DFT results

At the r2SCAN+SOC level, Zr4Ge2CN in P-3m1 shows a DOS near EF (about ±0.2 eV) of 0.371 states/eV per atom.
According to DFT (r2SCAN), AlLa in Pm-3m has a DOS near EF (about ±0.2 eV) of 0.297 states/eV per atom, a mean Fermi velocity ⟨vF⟩ of 5.382 10⁵ m/s, a G_VRH of 32.05 GPa, a Young's modulus (Voigt–Reuss–Hill average) of 79.62 GPa, a C11 of 71.53 GPa and a C12 of 41.43 GPa.
According to TM, Au3InSb2 in I4/mmm has a DOS near EF (about ±0.2 eV) of 0.402 states/eV per atom.
At the hybrid DFT (HSE06) level, CoFe7 in Fm-3m shows a DOS near EF (about ±0.2 eV) of 0.656 states/eV per atom, a spin polarization near the Fermi level of -63.50 % and a largest single-site spin moment (m_max) of 3.186 Bohr magnetons.
According to r2SCAN+SOC, CoPdCu2N in P4/mmm (biaxially strained by -4.5% in the (001) plane, cell otherwise fixed) (remark: doubtful) has a DOS near EF (about ±0.2 eV) of 0.593 states/eV per atom.
According to DFT (r2SCAN), TiNbAl2 in P4/mmm has a DOS near EF (about ±0.2 eV) of 0.554 states/eV per atom, a mean Fermi velocity ⟨vF⟩ of 5.107 10⁵ m/s, a G_VRH of 68.96 GPa, a Young's modulus (Voigt–Reuss–Hill average) of 177.5 GPa, a C11 of 176.8 GPa and a C12 of 136.0 GPa.
According to hybrid DFT (HSE06), Sn3Ge2C in I-4m2 has a DOS near EF (about ±0.2 eV) of 0.049 states/eV per atom.
According to MS-B86bl, W3Ge in Pm-3n has a DOS near EF (about ±0.2 eV) of 0.466 states/eV per atom.
At the DFT (LDA) level, MgTaNi2 in Fm-3m shows a DOS near EF (about ±0.2 eV) of 0.845 states/eV per atom, a mean Fermi velocity ⟨vF⟩ of 3.201 10⁵ m/s, a G_VRH of 68.98 GPa, a Young's modulus (Voigt–Reuss–Hill average) of 184.1 GPa, a C11 of 247.5 GPa and a C12 of 154.6 GPa.
According to SOGGA, TiNbP2 in P-3m1 (in the TiWP2 lattice) has a DOS near EF (about ±0.2 eV) of 0.620 states/eV per atom and a mean Fermi velocity ⟨vF⟩ of 3.625 10⁵ m/s.
At the HISS level, LiAgZn2 in Fm-3m shows a DOS near EF (about ±0.2 eV) of 0.225 states/eV per atom and a mean Fermi velocity ⟨vF⟩ of 14.44 10⁵ m/s.
According to DFT (PBEsol), Cu3Sn in P63/mmc (sheared by +1.5% between the [1-100] and [11-20] axes) (remark: doubtful) has a DOS near EF (about ±0.2 eV) of 0.286 states/eV per atom.
According to hybrid DFT (HSE06), LuNi2B2C in I4/mmm (ε_[001] = +0.5%, uniaxial) has a DOS near EF (about ±0.2 eV) of 0.397 states/eV per atom, a ΔE vs. the undeformed cell of 0.108 meV per atom and a uniaxial stress (+ tensile, − compressive) of 0.929 GPa.
At the DFT (LDA) level, NbNi4 in I4/m shows a DOS near EF (about ±0.2 eV) of 1.098 states/eV per atom.
According to optB88-vdW, TiTaN2 in P-3m1 (in the HfTaN2 lattice) has a DOS near EF (about ±0.2 eV) of 0.613 states/eV per atom and a mean Fermi velocity ⟨vF⟩ of 3.214 10⁵ m/s.
At the DFT (r2SCAN) level, YHf2B6 in P6/mmm shows a DOS near EF (about ±0.2 eV) of 0.155 states/eV per atom.
At the DFT (PBEsol) level, TiRh5 in Cmmm (ε_[001] = -1%, uniaxial) shows a DOS near EF (about ±0.2 eV) of 1.069 states/eV per atom, a ΔE vs. the undeformed cell of 1.205 meV per atom and a uniaxial stress (+ tensile, − compressive) of -2.817 GPa.
According to DFT (r2SCAN), WPtHg in P4/nmm has a DOS near EF (about ±0.2 eV) of 0.468 states/eV per atom.
At the r2SCAN+SOC level, TiMoAl4 in Amm2 shows a DOS near EF (about ±0.2 eV) of 0.573 states/eV per atom.
At the DFT (r2SCAN) level, Rh3Ag2Sb in P-3m1 (-2.4% biaxial strain in the (0001) plane) shows a DOS near EF (about ±0.2 eV) of 0.760 states/eV per atom, a ΔE vs. the undeformed cell of 19.71 meV per atom and an average in-plane stress (tensile positive) of -8.606 GPa.
According to DFT (r2SCAN), Ca4TeSI2 in P2/m (in the Ba4TeSI2 lattice) has a DOS near EF (about ±0.2 eV) of 0.509 states/eV per atom.
At the hybrid DFT (HSE06) level, TiHf2Nb3C3 in R3 shows a DOS near EF (about ±0.2 eV) of 0.802 states/eV per atom.
At the DFT (r2SCAN) level, Ti2PdSi2 in Immm shows a DOS near EF (about ±0.2 eV) of 0.696 states/eV per atom.
According to DFT (r2SCAN), Nb2Mn in I4/mcm has a DOS near EF (about ±0.2 eV) of 1.038 states/eV per atom, a spin polarization near the Fermi level of -8.52 % and a largest single-site spin moment (m_max) of 2.258 Bohr magnetons.